First-principles data

At the r²SCAN+rVV10 level, a surface Mo atom (bonded to 10 Mo, and to Mo of the adsorbate; 0.1 Å below the adsorbate-free surface's top heavy atom; one of 2 alike) beside the adsorbed product of the step MoCl3* → MoCl2* + Cl* (earlier: MoCl5 dissociates at its bond to Cl, then the fragment gives Cl to the face) on clean (110) surface of molybdenum (surface coverage 0.89 nm⁻²) (remark: the product may have lower forms) shows a shortest bond length Mo-Mo of 2.61 Å, a longest bond length Mo-Mo of 3.25 Å and a bond length Mo-Mo (to the adsorbate) of 2.32 Å.